formula	space group	case	functional	remark	isotropic hyperfine constant a_iso of ¹³⁹La [MHz]	lanthanum-139 axial hyperfine parameter b (with A∥ = a + 2b) [MHz]
hexagonal La2O3	P-3m1	N on O's site next to interstitial H, charge +1, spin 1/2, on the O site with 6 La at a mean 2.73 Å, about C1 symmetry, nucleus: La with 6 O at 2.28 to 2.69 Å, 1 H at 2.52 Å and 1 N at 2.91 Å, 2.91 Å from the atom with the most spin	r²SCAN on HSE06 geometries	this charge is never the stable one; the isotropic part lacks core polarization	5.38	12.4